DFT results

transition state for gas-phase ligand exchange between CrO2Cl2 and SiH2Cl2 to give CrH(O)2Cl and SiHCl3, singlet pathway; ωB97X-D3(BJ); forming Si–Cl bond length: 2.33 Å; MBO(Si···Cl) for the bond being formed: 0.62